First-principles data

Compound; Symmetry; Case; Method; Remark; Result
rhombohedral ordered Sc0.25In0.25Ga0.5N; R-3m; (0001)-plane biaxial strain: -2.4%; GGA-PBEsol; -; "energy relative to the unstrained structure 19.81 meV atom⁻¹; average in-plane stress (tensile positive) -12.84 GPa"
trigonal ordered MoS0.5Te1.5; P-3m1; (0001)-plane biaxial strain: -1%; rVV10; -; "energy relative to the unstrained structure 2.464 meV atom⁻¹; average in-plane stress (tensile positive) -1.643 GPa"
Ga4AlP4As; Imm2; +1.6% biaxial strain in the (010) plane, other dimensions held; BEEF-vdW; -; "energy relative to the unstrained structure 5.608 meV atom⁻¹; average in-plane stress (tensile positive) 2.728 GPa"
monoclinic InGa2Te2Se; Cm; biaxially strained by +3% in the (001) plane, cell otherwise fixed; rVV10; -; "energy relative to the unstrained structure 10.14 meV atom⁻¹; average in-plane stress (tensile positive) 1.551 GPa"
ilmenite-type ZnSnO3; R-3; +1.2% uniaxial deformation along [0001]; r2SCAN+rVV10; -; "energy relative to the unstrained structure 0.931 meV atom⁻¹; stress along the uniaxial loading direction (positive for tension) 2.207 GPa"
InTe; R3m; -1.5% biaxial strain in the (0001) plane; PET-MAD-S 1.6+D3(BJ) (machine-learned potential); -; "energy relative to the unstrained structure 3.493 meV atom⁻¹; average in-plane stress (tensile positive) -1.089 GPa"
monoclinic CO2; C2; (001)-plane biaxial strain: -2%; r²SCAN; -; "energy relative to the unstrained structure 7.126 meV atom⁻¹; average in-plane stress (tensile positive) -6.366 GPa"
wurtzite GaP; -; (10-10)-plane biaxial strain: +0.75%; r²SCAN; -; "energy relative to the unstrained structure 1.383 meV atom⁻¹; average in-plane stress (tensile positive) 1.444 GPa"
rhombohedral Cd4Zn3S6Se; R3m; (0001)-plane biaxial strain: -1%; Stillinger-Weber (force field); -; "energy relative to the unstrained structure 2.130 meV atom⁻¹; average in-plane stress (tensile positive) -1.505 GPa"
tetragonal AgAlSiSe4; I-4; +1% uniaxial deformation along [001]; r²SCAN; -; "energy relative to the unstrained structure 0.198 meV atom⁻¹; stress along the uniaxial loading direction (positive for tension) 0.265 GPa"
Al4P3As; R3m; -1.5% biaxial strain in the (0001) plane, other dimensions held; OFR2; -; "energy relative to the unstrained structure 6.737 meV atom⁻¹; average in-plane stress (tensile positive) -3.344 GPa"
YAP (YAlO3); -; +2.4% uniaxial deformation along [100]; GGA-PBEsol; -; "energy relative to the unstrained structure 4.146 meV atom⁻¹; stress along the uniaxial loading direction (positive for tension) 5.492 GPa"
AgCd2InS4; I-42m; -4.5% biaxial strain in the (001) plane, other dimensions held; PET-OMat-S (machine-learned potential); -; "energy relative to the unstrained structure 40.59 meV atom⁻¹; average in-plane stress (tensile positive) -6.238 GPa"
orthorhombic ordered MgS0.2Se0.8; Immm; +1.2% uniaxial deformation along [010]; GGA-PBEsol; -; "energy relative to the unstrained structure 0.950 meV atom⁻¹; stress along the uniaxial loading direction (positive for tension) 1.305 GPa"
KCd2InSe4; I-42m; +2% biaxial strain in the (001) plane; MACE-MPA-0 (machine-learned potential); doubtful: it relaxed to a cell whose proportions differ from the given one's by over 8%; "energy relative to the unstrained structure 0.830 meV atom⁻¹; average in-plane stress (tensile positive) 0.198 GPa"
Tl2ZrCl4IBr; Cm; +3% biaxial strain in the (001) plane; GGA-PBEsol; -; "energy relative to the unstrained structure 3.910 meV atom⁻¹; average in-plane stress (tensile positive) 0.631 GPa"